Computed values

lone Sr atom on a substrate-free pristine GaS single layer | RPBE on r2SCAN+rVV10 geometries (remark: not checked against measurements; a trap on the path costs more to leave) | energy barrier for passing through the monolayer from the landing site: 3.54 eV
one Li atom on free-standing graphene with a six-atom hole (one ring) whose 6 rim atoms each carry one H | rev-vdW-DF2 on r2SCAN+rVV10 geometries (remark: not checked against measurements) | energy barrier for passing through the monolayer from the landing site: 1.11 eV
one Au adatom on freestanding perfect 1H-WSe2 monolayer with the in-plane lattice expanded by 2% biaxially | rev-vdW-DF2 on r2SCAN+rVV10 geometries (remark: not checked against measurements) | energy barrier for passing through the monolayer from the landing site: 3.20 eV
one Cu atom on free-standing pristine monolayer 1H-WS2 | rev-vdW-DF2 on r2SCAN+rVV10 geometries (remark: not checked against measurements) | energy barrier for passing through the monolayer from the landing site: 4.66 eV